According to ωB97M-V//ωB97X-D3(BJ), the gas-phase dissociative ionization e⁻ + PCl2(NEt2) → PCl2⁺ + NEt2 + 2 e⁻ (remark: not checked against measurements) has a thermochemical reaction threshold ΔE(0 K) of 11.61 eV.
According to B2GP-PLYP-D3(BJ)//ωB97X-D3(BJ), the gas-phase dissociative electron attachment e⁻ + SiMeBr → SiBr + CH3⁻ (remark: not checked against measurements) has a thermochemical reaction threshold ΔE(0 K) of 3.05 eV.
At the PBE0-D3(BJ)//ωB97X-D3(BJ) level, the gas-phase dissociative ionization e⁻ + SiMe3(OCH2CF3) → SiMe3⁺ + OCH2CF3 + 2 e⁻ (remark: not checked against measurements) shows a thermochemical reaction threshold ΔE(0 K) of 11.09 eV.
According to PBE0-D3(BJ)//ωB97X-D3(BJ), the gas-phase dissociative electron attachment e⁻ + FeCpH(CO) → FeH(CO) + Cp⁻ (remark: not checked against measurements) has a thermochemical reaction threshold ΔE(0 K) of 1.24 eV.
At the CCSD(T)//ωB97X-D3(BJ) level, the gas-phase ion-pair formation e⁻ + RhMe → Rh⁺ + CH3⁻ + e⁻ (remark: not checked against measurements; a ground state's spin is unsure; an atom's spin-orbit lowering may be too small) shows a thermochemical reaction threshold ΔE(0 K) of 9.75 eV.
At the r²SCAN-D4//ωB97X-D3(BJ) level, the gas-phase dissociative electron attachment e⁻ + PdO(OH) → Pd(OH) + O⁻ (remark: not checked against measurements) shows a thermochemical reaction threshold ΔE(0 K) of 2.00 eV.
According to ωB97M-V//ωB97X-D3(BJ), the gas-phase dissociative electron attachment e⁻ + CoMe2 → CoMe⁻ + CH3 (remark: not checked against measurements; a ground state's spin is unsure) has a thermochemical reaction threshold ΔE(0 K) of 1.59 eV.
At the ωB97M-V//ωB97X-D3(BJ) level, the gas-phase dissociative ionization e⁻ + IrCl4 → IrCl3⁺ + Cl + 2 e⁻ (remark: not checked against measurements; a ground state's spin is unsure) shows a thermochemical reaction threshold ΔE(0 K) of 11.67 eV.
According to PBE0-D3(BJ)//ωB97X-D3(BJ), the gas-phase dissociative ionization e⁻ + HfCl(NMe2)2 → HfCl(NMe2) + NMe2⁺ + 2 e⁻ (remark: not checked against measurements; the spin-orbit correction may lower a closed shell slightly too much; a ground state's spin is unsure; the ion is taken intact, though it has a lower isomer) has a thermochemical reaction threshold ΔE(0 K) of 12.64 eV.
At the B2GP-PLYP-D3(BJ)//ωB97X-D3(BJ) level, the gas-phase dissociative electron attachment e⁻ + GaH(NEtMe) → GaH⁻ + NEtMe (remark: not checked against measurements) shows a thermochemical reaction threshold ΔE(0 K) of 1.65 eV.
At the CCSD(T)//ωB97X-D3(BJ) level, gas-phase dissociative attachment (e + SiH$_2$(CF$_3$) → CF$_3$ + SiH$_2$⁻) (remark: not checked against measurements) shows a thermochemical reaction threshold ΔE(0 K) of 1.54 eV.
According to PBE0-D3(BJ)//ωB97X-D3(BJ), the gas-phase dissociative electron attachment e⁻ + GaMe2(NMe3) → GaMe2⁻ + NMe3 (remark: not checked against measurements) has a thermochemical reaction threshold ΔE(0 K) of -0.17 eV.
At the B2GP-PLYP-D3(BJ)//ωB97X-D3(BJ) level, the gas-phase dissociative ionization e⁻ + GeMeBr2 → GeBr2 + CH3⁺ + 2 e⁻ (remark: not checked against measurements) shows a thermochemical reaction threshold ΔE(0 K) of 11.06 eV.
At the PBE0-D3(BJ)//ωB97X-D3(BJ) level, the reaction InHFCl(g) + e⁻ → InHF⁺(g) + Cl(g) + 2e⁻ (remark: not checked against measurements) shows a thermochemical reaction threshold ΔE(0 K) of 11.56 eV.
According to ωB97M-V//ωB97X-D3(BJ), gas-phase dissociative attachment (e + MgF(NH$_2$) → NH$_2$ + MgF⁻) (remark: not checked against measurements) has a thermochemical reaction threshold ΔE(0 K) of 2.18 eV.
At the B2GP-PLYP-D3(BJ)//ωB97X-D3(BJ) level, the gas-phase dissociative ionization e⁻ + GeH3(OH) → GeH2(OH) + H⁺ + 2 e⁻ (remark: not checked against measurements) shows a thermochemical reaction threshold ΔE(0 K) of 17.04 eV.
At the PBE0-D3(BJ)//ωB97X-D3(BJ) level, gas-phase H⁺ formation via e⁻ + AlH → Al + H⁺ + 2e⁻ (remark: not checked against measurements) shows a thermochemical reaction threshold ΔE(0 K) of 16.52 eV.
At the r²SCAN-D4//ωB97X-D3(BJ) level, the gas-phase dissociative ionization e⁻ + CoCp(CO) → Co(CO)⁺ + Cp + 2 e⁻ (remark: not checked against measurements) shows a thermochemical reaction threshold ΔE(0 K) of 11.14 eV.
At the CCSD(T)//ωB97X-D3(BJ) level, the gas-phase electron-impact dissociative ionization InCl(OH$_2$) + e⁻ → H$_2$O⁺ + InCl + 2e⁻ (remark: not checked against measurements) shows a thermochemical reaction threshold ΔE(0 K) of 12.88 eV.
At the PBE0-D3(BJ)//ωB97X-D3(BJ) level, the gas-phase dissociative electron attachment e⁻ + Si(vinyl)F2 → Si(vinyl)F⁻ + F (remark: not checked against measurements) shows a thermochemical reaction threshold ΔE(0 K) of 4.16 eV.
According to PBE0-D3(BJ)//ωB97X-D3(BJ), the gas-phase dissociative electron attachment e⁻ + TaO(OMe) → Ta(OMe)⁻ + O (remark: not checked against measurements) has a thermochemical reaction threshold ΔE(0 K) of 7.65 eV.
At the r²SCAN-D4//ωB97X-D3(BJ) level, the gas-phase dissociative ionization e⁻ + SnMe(NMe2)3 → Sn(NMe2)3⁺ + CH3 + 2 e⁻ (remark: not checked against measurements) shows a thermochemical reaction threshold ΔE(0 K) of 8.70 eV.
At the B2GP-PLYP-D3(BJ)//ωB97X-D3(BJ) level, the gas-phase dissociative electron attachment e⁻ + CuCl(C2Me2) → CuCl⁻ + MeC≡CMe (C2Me2: 2-butyne) (remark: not checked against measurements) shows a thermochemical reaction threshold ΔE(0 K) of 0.56 eV.
According to CCSD(T)//ωB97X-D3(BJ), the gas-phase ion-pair formation e⁻ + GaCpMe → GaMe⁺ + Cp⁻ + e⁻ (remark: not checked against measurements) has a thermochemical reaction threshold ΔE(0 K) of 7.32 eV.